First-principles data

Calculations on intermetallic RuCo₃NiAg₃ [P1] (P1 atomic arrangement with 40% mixed pairs) with r2SCAN yield a magnetic moment of 1.04 μB/atom.
With HSE06, we obtain for MnBiAsO₅ [P-1] a magnetic moment of 0.00 μB/atom.
With PBEsol, we obtain for intermetallic Mn₂Mo₃Pt₂Ni₃ [P4/mmm] (remark: doubtful: a reported test of magnetic order or of stability may not show what is said of it) a magnetic moment of 0.76 μB/atom.
With HISS, we obtain for intermetallic TaFe₄Hg [F-43m] (in the unit cell of TaFe₄Zn) a magnetic moment of 1.62 μB/atom.